Calculated properties

When aqueous [WO3(C2H4NO2)(C2H5NO2)]⁻ (distorted octahedral, singlet, ligand bound by 1 amine N and 2 carboxyl O, protonated at amine N; ligand, in any protonation state: glycinate) is calculated with ωB97M-V/SMD//B3LYP-D4 with no outer waters, the W IAO atomic charge is 1.97 e, the q_IAO(C₂H₅NO₂ ligand) is 0.07 e, the q_IAO(C₂H₄NO₂ ligand) is -0.50 e, the mean intrinsic atomic orbital (IAO) charge per oxo group is -0.84 e and the most positive IAO partial charge among the hydrogen atoms is 0.378 e.